Sn2HfF8 in C2/m
functional: rev-vdW-DF2
atomic volume: 17.0 Å³ per atom

WAlS<sub>4</sub> in C2/m
functional: HSE06 hybrid DFT
calculated energy band gap: 0.51 eV

TaMoRu2Ni2Si6 in Cm, +3% uniaxial strain along [001]
functional: r2SCAN meta-GGA
calculated energy band gap: 0.00 eV

Mg2ZrPbO6 in R3
functional: TPSS
electron effective mass: 0.51 m₀